DFT results

formula & system & method & remark & result \\
\hline
initially clean m-HfO2(-111) carrying 3.1 added HCl per nm² & recoil ejection of HfCl from the surface, single 25.35 eV recoil event, entire HfCl fragment knocked perpendicularly away from the surface, initially held by 5 Hf–O bonds with its Hf atom 2.47 Å lower than the highest atom, lateral cell area 1.31 nm², 0 K & r2SCAN molecular dynamics & - & ΔE_pot(t = 277.3 fs) 17.88 eV; ΔE_pot(t = 317.8 fs) 17.41 eV \\
α-quartz SiO2(10-10) with 7.6 vicinal silanols per nm² & recoil ejection of Si(OH) from the surface, kick along the outward normal to the group Si(OH) as a whole, which has 3 Si-O bonds to the surface and whose Si lies 1.35 Å below the highest atom, 1.31 nm² cell at 0 K, one trajectory after a recoil of 26.13 eV & r2SCAN molecular dynamics & - & ΔE_pot(t = 60.38 fs) 17.32 eV; ΔE_pot(t = 92.8 fs) 20.18 eV; ΔE_pot(t = 125.58 fs) 18.18 eV; ΔE_pot(t = 152.47 fs) 18.53 eV \\
Si(100)-(2×1), with one Br on each dimer atom & one impact of a neutral 25 eV He atom, incident along the normal, aimed at a point 0.1 Å from the highest Si atom, on a line that passes 0.77 Å from Br 2.1 Å above the top and 0.10 Å from Si at the top, slab at 0 K, depths below the host's highest atom, negative above it & r2SCAN molecular dynamics & one trajectory, not a mean & ΔE_pot(t = 11.2 fs) 3.50 eV; ΔE_pot(t = 13.3 fs) 4.53 eV; ΔE_pot(t = 35.7 fs) 4.33 eV; ΔE_pot(t = 57.4 fs) 4.49 eV; ΔE_pot(t = 82.3 fs) 5.41 eV; ΔE_pot(t = 103.3 fs) 4.20 eV \\
pristine TiN(100) & one impact of a neutral 25 eV Ar atom, normal incidence, on a line 1.08 Å from N at the top and 1.12 Å from Ti 0.2 Å below the top, slab at 0 K, depth measured down from the highest host atom, negative above it & r2SCAN molecular dynamics & one trajectory, not a mean & ΔE_pot(t = 199.2 fs) 10.61 eV; ΔE_pot(t = 282.6 fs) 7.42 eV \\